Simulation summary

reaction Ir(acac)(CO)2* → Ir(CH3C(O)CC(CH3)O)(CO)2* + H* on Ir(111) precovered with 5.0 O per nm², 1.61 nm² cell, acac: acetylacetonate | optB88-vdW//rev-vdW-DF2 (remark: the same calculation in rev-vdW-DF2 missed its lab check on clean surfaces' barriers; the clean surface's cell may differ in width) | ΔE_TS relative to the clean surface (gas-phase reference for both): 0.78 eV
SiHBr2(ads) → SiBr2(ads) + H(ads) on Si-terminated NbSi2(10-12) | optB88-vdW//rev-vdW-DF2 (remark: not checked against measurements) | energy change of the surface reaction, each species adsorbed on its own: -0.24 eV
gas-phase EI fragmentation TiH2F + e⁻ → [TiHF]⁺ + H + 2e⁻ | r2SCAN-D4//ωB97X-D3(BJ) (remark: not checked against measurements) | thermochemical onset at 0 K: 10.29 eV
N_O defect in a-In-Ga-Zn-O with a cation ratio of In:Ga:Zn = 4:1:1, at an O site originally bonded to In at 2.14 Å, In at 2.18 Å, In at 2.24 Å, In at 2.40 Å | r2SCAN (remark: a learned potential made the glass; not checked against measurements, and a related check on crystals missed; one site in one model) | (+/-) CTL above the VBM: 0.58 eV
Yb(C5H5)3 in the solid state, molecular crystal, space group P212121, 4 formula units per primitive cell | PBE0-D4//rev-vdW-DF2 (remark: the same calculation in rev-vdW-DF2 missed its lab check on differences between like compounds) | energy of sublimation in the static-lattice approximation: 104.6 kJ/mol | latent heat of sublimation at 298 K: 98.9 kJ/mol | D4 dispersion contribution to the static sublimation energy: 105.8 kJ/mol
Si vacancy on the Zr-terminated (110) surface of CuAl2-type Zr2Si, ideal cut, lowest-energy termination | RPBE (remark: the same calculation in r2SCAN missed its lab check on pure metals' adatoms; its lowest form is Zr vacancy plus Zr on Si's site; this ideal face wouldn't be stable in equilibrium) | barrier height for migration along the [001] direction: 0.66 eV | activation energy Q for [001] diffusion, formation plus migration, at exact stoichiometry and 300 °C: 2.07 eV | hopping barrier along [001] measured from the deepest metastable state on the hop path: 0.62 eV | migration energy perpendicular to [001]: 1.24 eV | activation energy Q for diffusion transverse to [001], formation plus migration, at exact stoichiometry and 300 °C: 2.64 eV | height of the saddle point above the unreconstructed defect for motion across [001]: 1.19 eV
monoclinic Al7ScN8 (Cm, No. 8), zinc incorporated on the scandium sublattice, an ordered alloy | DD-RSH-CAM (remark: this method missed its lab check on levels) | ZPL of the conduction-band-to-defect transition (initial charge state 0): 4.35 eV | Franck–Condon shift for electron capture at charge 0: 0.84 eV | mean phonon energy of the q → q − 1 electron-capture transition with q = 0: 69 meV | Huang–Rhys factor (lower bound) for electron capture in the 0 charge state: 12.2 | classical activation energy for non-radiative electron capture by a centre of charge 0: 3.65 eV | peak photon energy emitted if electron capture by the 0 charge state is radiative: 3.51 eV
a-Al2O3 with a surface OH coverage of 7.2 per nm², reaction [C2H5O]* + Mo(cht)(CO)3 → [C2H5O]Mo(cht)(CO)2* + CO (Mo(cht)(CO)3 = tricarbonyl(cycloheptatriene)molybdenum) at a full inhibitor layer of ethanol (bound by EtOH + OH* → C2H5O* + H2O; 5.4 per nm²), 1.11 nm² cell | r2SCAN+rVV10 (remark: a spectator ligand has slipped on or left its metal; an unconfirmed saddle; one patch of a glass that a learned potential made; the slab has a lower form) | QTAIM charge of the reacting O atom at the transition state: -1.31 e | QTAIM charge of the reacting Mo atom at the transition state: 1.38 e | QTAIM charge of the reacting C atom at the transition state: 1.12 e
gas-phase reaction between SiH2Cl2 and NH2 yielding SiHCl2 and NH3 by abstraction | transition-state theory with Eckart tunneling on PW6B95-D3(BJ)//ωB97X-D3(BJ) | base-10 logarithm of the limiting high-pressure rate constant k_∞ in cm³ molecule⁻¹ s⁻¹ at 100 °C: -13.6 | base-10 logarithm of the limiting high-pressure rate constant k_∞ in cm³ molecule⁻¹ s⁻¹ at 200 °C: -13.4 | base-10 logarithm of the limiting high-pressure rate constant k_∞ in cm³ molecule⁻¹ s⁻¹ at 300 °C: -13.2 | base-10 logarithm of the limiting high-pressure rate constant k_∞ in cm³ molecule⁻¹ s⁻¹ at 400 °C: -13.1
Sn_Ga with an additional H near the a-SiO2/a-InGaZnO4 interface, model 2, 2.5 Å into the amorphous InGaZnO4 from interface 1 | HSE06 (remark: one site in one model; shallow levels aren't counted; includes a wider rearrangement of the stack) | stable charge state q for any E_F in the a-InGaZnO4 gap: 2 e
amorphous In-Zn oxide (In:Zn = 1:2), Zn atom (with a share of the trapped electrons; neighbours O at 1.86, 1.87 and 1.95 Å; nearest metal Zn at 3.09 Å; 2.55 Å from the defect) at an O vacancy (charge 0; the missing O was bonded to 1 In and 3 Zn; nearest metals In at 1.3 Å, Zn at 1.7 Å, Zn at 2.4 Å, Zn at 2.6 Å and Zn at 3.5 Å) | HSE06 ΔSCF on r2SCAN geometries (remark: not checked against measurements; a learned potential made the glass) | XPS chemical shift ΔE_b of the Zn 2p level relative to its mean in the defect-free film: 0.25 eV
gas-phase dissociative electron attachment e⁻ + Te(NHMe)2 → Te(NHMe) + NHMe⁻ | ωB97M-V//ωB97X-D3(BJ) (remark: not checked against measurements) | thermochemical onset at 0 K: 1.62 eV
clean β-Si3N4(0001) slab, Si atom (in ClH2Si; bonded to 2 H and Cl, and to N of the surface) of reacted SiH2Cl2 (split into ClH2Si (on N and Si) and Cl (on Si)), coverage 0.67 per nm² | PBEsol ΔSCF on r2SCAN+rVV10 geometries (remark: its lab check passed, but had no case like this; the surface is metastable, as it has a lower form; other products may be lower) | Si 2p3/2 core ionization energy (relative to the vacuum level of the surface with no adsorbate, calibrated using one experimental peak): 107.64 eV | Si 2p3/2 BE shift from the substrate signal: 0.92 eV
gas-phase reaction BH3(SMe2) → BH3 + Me2S | PBE0-D3(BJ) | B-S bond distance to the departing ligand in the reactant complex: 1.924 Å | overall Wiberg-Mayer bond order between the leaving ligand and the rest of the complex: 0.86 | reciprocal of the compliance constant of the bond that breaks: 149 N/m | q_Bader(leaving ligand) in the reactant: 0.09 e | D_e to unrelaxed fragments: 183 kJ/mol
Mo(C6H6)(NH2)_ads → Mo(C6H6)_ads + NH2_ads on Mo2N(001) (β phase, Mo/N surface termination) | RPBE//rev-vdW-DF2 (remark: this method puts whole depositions too far uphill) | energy change of the surface reaction, each species adsorbed on its own: 0.26 eV
α-Ti, indium-vacancy complex (V_Ti–In_Ti), in the lowest form on its migration path | PBEsol | solute local moment: 0.0 Bohr magnetons | defect-induced change in total magnetic moment: 0.0 Bohr magnetons
SiO2 on Si(001) under 1.5% biaxial tension, Si atom (bonded to 3 O at 1.62 to 1.64 Å and 1 Si at 2.42 Å; 1.2 Å from the defect's centre; 3.2 Å into the amorphous SiO2 from the interface) at an O vacancy (charge 0; 2.6 Å into the amorphous SiO2 from the interface) in a stack | HSE06 (remark: one small model of the interface) | ground-state IAO charge of Si: 1.40 e
alpha-quartz SiO2 (P3_221, No. 154), phosphorus–carbon defect pair (P_Si–C_O), charge +1, spin 1, about C1 symmetry, nucleus: P with 3 O at 1.53 Å and 1 C at 1.71 Å, part of the defect, 1.71 Å from the atom with the most spin | PBEsol on HSE06 geometries (remark: the isotropic part lacks core polarization; in a test radical the isotropic part was over 25% off the all-electron value) | isotropic component of the phosphorus-31 hyperfine tensor: -58.0 MHz | ³¹P dipolar HFC A_dip (A∥ = A_iso + 2A_dip): -4.58 MHz
*TiHF → *TiF + *H on the N/Ti-terminated TiN(100) facet | harmonic transition-state theory on RPBE//rev-vdW-DF2 | log10 of the forward rate coefficient in s⁻¹ at 200 °C: -3.5 | log10 of the forward rate coefficient in s⁻¹ at 300 °C: -0.6 | log10 of the forward rate coefficient in s⁻¹ at 400 °C: 1.4 | log10 of the backward rate constant in site⁻¹ s⁻¹ at 300 °C and unit coverages: 7.8
substitutional fluorine impurity (F_O) in amorphous InGaZnO4, at an O site originally bonded to In at 2.06 Å, Zn at 2.16 Å, In at 2.21 Å, In at 2.24 Å, Fermi level at the conduction band minimum, against ½F2 and ½O2 | r2SCAN (remark: a learned potential made the glass; not checked against measurements; one site in one model; in a larger cell the conduction band may take its electrons; includes a lasting rearrangement of the glass) | formation energy of the defect in the -1 charge state: 1.94 eV
monoclinic HfO2 (P21/c), Mg on Hf's site next to a vacancy of O, charge -2, on the O site with 4 Hf at 2.14 to 2.25 Å, atom: Mg with 6 O at 2.02 to 2.44 Å, part of the defect | HSE06 ΔSCF on r2SCAN geometries (remark: such values missed their lab check, which had only other elements; the frozen core may make Mg's shifts 10 to 20% too large) | ΔE_B(Mg 2p) relative to Mg_Hf (q = -2): -0.21 eV
Ga dangling-bond centre with two As and one O neighbours near the interface of Al2O3 and cation-terminated In0.5Ga0.5As(001), 0.5 Å into the In0.5Ga0.5As from interface 2, the lower cation-terminated (001) face of In0.5Ga0.5As against Al2O3, total charge 0, reaction: Ga• + H2 → Ga-H + H | HISS (remark: one path at one site in one model; the released atom ends up bonded, not free; not checked against measurements) | E_TS − E_FS: 0.15 eV
loss of H from cyclo[CH2CH2CHCHCH](a) to yield CpH(a) + H(a) on RuAl (Al-terminated (100) surface) | RPBE//rev-vdW-DF2 (remark: not checked against measurements) | energy change of the surface reaction, each species adsorbed on its own: 0.12 eV
aqueous cleavage of the Ge-O bond of GeF3-OSiH3 (a cluster model of SiGe's oxide) by H2O2 (keeping its O-O bond), 3 further explicit waters, etchant at 1 mol/L, associative path | ωB97M-V/C-PCM//B3LYP-D4 (remark: this method missed its lab check; the change with temperature is unreliable) | base-10 logarithm of the per-bond Eyring rate in s⁻¹ at 80 °C and an etchant concentration of 1 mol L⁻¹: 5.4